1. tetragonal ordered Hf0.5Zr0.5N [P4/mmm]: WC (remark: doubtful: it includes the strain energy of another functional's geometry) formation energy referenced to the Fm-3m phases of ZrN and HfN 0.505 meV/atom